First-principles data

When NaZr2N3 (space group Immm) is calculated with r²SCAN, the ionisation energy of a hydrogen-like donor is 1.0 meV, the a_B* of a hydrogen-like donor is 86.0 Å and the effective static dielectric constant seen by a point charge is 81.5.
When Zn13Ga2O16 (space group I4/mmm) is calculated with r²SCAN, the ionisation energy of a hydrogen-like donor is 5.4 meV, the a_B* of a hydrogen-like donor is 50.3 Å and the effective static dielectric constant seen by a point charge is 26.9.
When chalcopyrite CaGeN2 is calculated with r²SCAN, the ionisation energy of a hydrogen-like donor is 25.3 meV, the a_B* of a hydrogen-like donor is 19.9 Å and the effective static dielectric constant seen by a point charge is 14.4.
When indium tantalate (space group Cmmm) is calculated with LDA, the ionisation energy of a hydrogen-like donor is 11.1 meV, the a_B* of a hydrogen-like donor is 17.6 Å, the hydrogenic acceptor binding energy is 37.4 meV, the acceptor Bohr radius is 5.1 Å and the effective static dielectric constant seen by a point charge is 39.4.
We ran r2SCAN+rVV10 on Tl4SrTeSe2 (space group I4/mcm) and found that its ionisation energy of a hydrogen-like donor is 1.6 meV, its a_B* of a hydrogen-like donor is 111.8 Å and its effective static dielectric constant seen by a point charge is 39.3.
We ran r²SCAN on Rb4InHfZr2SbO12 (space group P3m1) and found that its ionisation energy of a hydrogen-like donor is 61.4 meV, its a_B* of a hydrogen-like donor is 7.5 Å and its effective static dielectric constant seen by a point charge is 14.9.
When Sb2SeS2 (space group R-3m) is calculated with r2SCAN+rVV10, the ionisation energy of a hydrogen-like donor is 0.5 meV, the a_B* of a hydrogen-like donor is 145.7 Å and the effective static dielectric constant seen by a point charge is 124.0.
When MgBeSi2C3 (space group P63/mmc) is calculated with r²SCAN, the ionisation energy of a hydrogen-like donor is 18.5 meV, the a_B* of a hydrogen-like donor is 22.8 Å and the effective static dielectric constant seen by a point charge is 17.1.